DFT results

Sc2MgO [R3m] was studied in r²SCAN, where its mean Bader basin volume (Sc) equals 14.9 Å³, its mean Bader basin volume (Mg) equals 20.5 Å³ and its mean Bader basin volume (O) equals 12.4 Å³.
Within r²SCAN, Co2Al2Ge [P-3m1] is found to have a mean Bader basin volume (Co) of 18.4 Å³, a mean Bader basin volume (Al) of 7.0 Å³ and a mean Bader basin volume (Ge) of 15.3 Å³.
La2SnN [Cccm] was studied in r2SCAN+rVV10, where its mean Bader basin volume (La) equals 26.6 Å³, its mean Bader basin volume (Sn) equals 44.0 Å³ and its mean Bader basin volume (N) equals 17.1 Å³.
Within r²SCAN, KThReN4 [P21/m] is found to have a mean Bader basin volume (K) of 21.5 Å³, a mean Bader basin volume (Th) of 20.4 Å³, a mean Bader basin volume (Re) of 12.9 Å³ and a mean Bader basin volume (N) of 18.9 Å³.
Ag2Au [Immm] was studied in r²SCAN, where its mean Bader basin volume (Ag) equals 16.3 Å³ and its mean Bader basin volume (Au) equals 19.4 Å³.
Within r²SCAN, Y5RuAu4 [P4/mmm] is found to have a mean Bader basin volume (Y) of 15.3 Å³, a mean Bader basin volume (Ru) of 27.3 Å³ and a mean Bader basin volume (Au) of 29.8 Å³.
Ni3Pd3Pt [R-3] was studied in r²SCAN, where its mean Bader basin volume (Ni) equals 10.7 Å³, its mean Bader basin volume (Pd) equals 14.7 Å³ and its mean Bader basin volume (Pt) equals 17.0 Å³.
Na2ZnPd2O6 [C2/m] was studied in r²SCAN, where its mean Bader basin volume (Na) equals 8.1 Å³, its mean Bader basin volume (Zn) equals 8.9 Å³, its mean Bader basin volume (Pd) equals 11.2 Å³ and its mean Bader basin volume (O) equals 13.6 Å³.
La12Ru6Bi [Im-3] was studied in r²SCAN, where its mean Bader basin volume (La) equals 27.9 Å³, its mean Bader basin volume (Ru) equals 26.8 Å³ and its mean Bader basin volume (Bi) equals 51.9 Å³.
ullmannite-type IrSbS was studied in r²SCAN, where its mean Bader basin volume (Ir) equals 19.0 Å³, its mean Bader basin volume (Sb) equals 19.0 Å³ and its mean Bader basin volume (S) equals 18.0 Å³.
Within r²SCAN, SrY4Au5 [P4/mmm] is found to have a mean Bader basin volume (Sr) of 19.7 Å³, a mean Bader basin volume (Y) of 15.6 Å³ and a mean Bader basin volume (Au) of 31.4 Å³.
Within r²SCAN, ordered Y3CTe0.5S1.5 [C2/m] is found to have a mean Bader basin volume (Y) of 15.1 Å³, a mean Bader basin volume (C) of 22.2 Å³, a mean Bader basin volume (Te) of 34.4 Å³ and a mean Bader basin volume (S) of 28.3 Å³.
Within r²SCAN, Mg11Rh2 [I-43m] is found to have a mean Bader basin volume (Mg) of 9.8 Å³ and a mean Bader basin volume (Rh) of 69.8 Å³.
K3NpSn2S6 [C2/m] was studied in r2SCAN+rVV10, where its mean Bader basin volume (K) equals 21.0 Å³, its mean Bader basin volume (Np) equals 19.4 Å³, its mean Bader basin volume (Sn) equals 20.9 Å³ and its mean Bader basin volume (S) equals 31.5 Å³.
Within r²SCAN, LaMg2Cu2 [I4/mmm] is found to have a mean Bader basin volume (La) of 24.4 Å³, a mean Bader basin volume (Mg) of 8.9 Å³ and a mean Bader basin volume (Cu) of 31.6 Å³.
Ti11Au4Zn9 [Cmmm] was studied in r²SCAN, where its mean Bader basin volume (Ti) equals 11.8 Å³, its mean Bader basin volume (Au) equals 23.4 Å³ and its mean Bader basin volume (Zn) equals 17.9 Å³.
Within r2SCAN+rVV10, KMgAsTe3 [P21/m] is found to have a mean Bader basin volume (K) of 23.0 Å³, a mean Bader basin volume (Mg) of 7.2 Å³, a mean Bader basin volume (As) of 21.4 Å³ and a mean Bader basin volume (Te) of 47.8 Å³.
Within r2SCAN+rVV10, RbAgHg2Br6 [C2/c] is found to have a mean Bader basin volume (Rb) of 26.7 Å³, a mean Bader basin volume (Ag) of 24.8 Å³, a mean Bader basin volume (Hg) of 26.6 Å³ and a mean Bader basin volume (Br) of 38.5 Å³.
Within r²SCAN, BiInO3 [R-3] is found to have a mean Bader basin volume (Bi) of 18.3 Å³, a mean Bader basin volume (In) of 12.6 Å³ and a mean Bader basin volume (O) of 13.6 Å³.
SrTiSn3 [P63/mmc] was studied in r²SCAN, where its mean Bader basin volume (Sr) equals 20.1 Å³, its mean Bader basin volume (Ti) equals 12.9 Å³ and its mean Bader basin volume (Sn) equals 33.2 Å³.
Na3TlBi2Se6 [C2/m] was studied in r2SCAN+rVV10, where its mean Bader basin volume (Na) equals 9.7 Å³, its mean Bader basin volume (Tl) equals 21.4 Å³, its mean Bader basin volume (Bi) equals 23.2 Å³ and its mean Bader basin volume (Se) equals 35.7 Å³.
Within r²SCAN, TmRh3C [Pm-3m] is found to have a mean Bader basin volume (Tm) of 13.3 Å³, a mean Bader basin volume (Rh) of 16.4 Å³ and a mean Bader basin volume (C) of 7.5 Å³.
RbAuI2Br2 [P21/c] was studied in r2SCAN+rVV10, where its mean Bader basin volume (Rb) equals 29.3 Å³, its mean Bader basin volume (Au) equals 23.5 Å³, its mean Bader basin volume (I) equals 44.1 Å³ and its mean Bader basin volume (Br) equals 36.6 Å³.
Within r2SCAN+rVV10, KH7C3O3 [C2/m] is found to have a mean Bader basin volume (K) of 18.3 Å³, a mean Bader basin volume (H) of 5.5 Å³, a mean Bader basin volume (C) of 6.6 Å³ and a mean Bader basin volume (O) of 14.4 Å³.
Sn3Te2S [Immm] was studied in r2SCAN+rVV10, where its mean Bader basin volume (Sn) equals 24.6 Å³, its mean Bader basin volume (Te) equals 36.5 Å³ and its mean Bader basin volume (S) equals 28.0 Å³.
Within r2SCAN+rVV10, TlAsBr4 [C2/c] is found to have a mean Bader basin volume (Tl) of 31.7 Å³, a mean Bader basin volume (As) of 17.4 Å³ and a mean Bader basin volume (Br) of 36.1 Å³.
Ba3PtSe2 [Immm] was studied in r2SCAN+rVV10, where its mean Bader basin volume (Ba) equals 27.8 Å³, its mean Bader basin volume (Pt) equals 41.3 Å³ and its mean Bader basin volume (Se) equals 41.8 Å³.
AgHg2BS4 [Pmn21] was studied in r²SCAN, where its mean Bader basin volume (Ag) equals 21.5 Å³, its mean Bader basin volume (Hg) equals 23.7 Å³, its mean Bader basin volume (B) equals 3.8 Å³ and its mean Bader basin volume (S) equals 23.5 Å³.
Within r²SCAN, LaNi2Bi2 [P4/nmm] is found to have a mean Bader basin volume (La) of 23.5 Å³, a mean Bader basin volume (Ni) of 16.3 Å³ and a mean Bader basin volume (Bi) of 27.0 Å³.
NaMg4Bi3 [R-3m] was studied in r2SCAN+rVV10, where its mean Bader basin volume (Na) equals 10.6 Å³, its mean Bader basin volume (Mg) equals 8.8 Å³ and its mean Bader basin volume (Bi) equals 63.2 Å³.
Within r2SCAN+rVV10, NbBr4 [C2/m] is found to have a mean Bader basin volume (Nb) of 13.2 Å³ and a mean Bader basin volume (Br) of 32.6 Å³.
Within r²SCAN, Zr6PtZn5 [Immm] is found to have a mean Bader basin volume (Zr) of 16.2 Å³, a mean Bader basin volume (Pt) of 26.7 Å³ and a mean Bader basin volume (Zn) of 19.5 Å³.